the reaction Mo(CO)6* → Mo(CO)5* + CO* on Mo/Si-terminated tetragonal MoSi2(110) by r²SCAN+rVV10//rev-vdW-DF2 (remark: the same calculation in rev-vdW-DF2 missed its lab check; DFT didn't follow the whole path; the saddle is mainly another motion than the bond's breaking) -> activation energy from the adsorbed reactant 0.36 eV, TS energy vs. gas-phase reactant -0.90 eV